First-principles data

r²SCAN predicts that the (10-10) surface of Sc4RhPd2Ga in R-3m (4.0 Å film) has a workfunction of 3.27 eV.

vdW-DF3-opt1 gives a thin (111)-oriented layer of potassium hexachlorotechnetate (with a thickness of about 11 Å) a workfunction of 5.45 eV.

PBEsol gives the (100) surface of Au2Cu2SnSb in I4mm (6.2 Å film) a workfunction of 4.59 eV.

r²SCAN gives a (001) film of RaCrS2 (about 9 Å thick (on the ordered crystal's own axes), with O for the outermost S) a workfunction of 1.37 eV.

PBEsol predicts that a (001)-oriented La3Ni2Si3 surface in Cmcm, no. 63 (slab thickness = 7.6 Å) has a workfunction of 3.81 eV.

r²SCAN predicts that a (100) film of VCo4Ga3 (about 8 Å thick ({110} on the underlying cubic axes)) (remark: doubtful) has a workfunction of 4.75 eV.

HSE06 predicts that a (110)-oriented Sc2RhPd surface in P4/mmm, no. 123 (slab thickness = 9.0 Å) has a workfunction of 3.83 eV.

PBEsol gives a thin (10-10)-oriented layer of Nb2IrAl3 (thickness: approx. 9 Å, indexing: ordered cell, substitution: Co for outermost Al) a workfunction of 4.32 eV.

r²SCAN predicts that a (110)-oriented TaMo3 surface in Fm-3m, no. 225 (slab thickness = 6.7 Å) has a workfunction of 4.71 eV.

LDA gives a (100)-oriented Ti4Fe surface in I4/m, no. 87 (slab thickness = 14.1 Å) a workfunction of 3.69 eV.

optB86b-vdW gives a 2D form of IrSnSe4 in C2/m, no. 12 (number of layers: 2) a workfunction of 5.82 eV.

PBEsol predicts that a (010)-oriented Cu2SnTe3 surface in Imm2, no. 44 (slab thickness = 12.9 Å) (remark: doubtful) has a workfunction of 4.49 eV.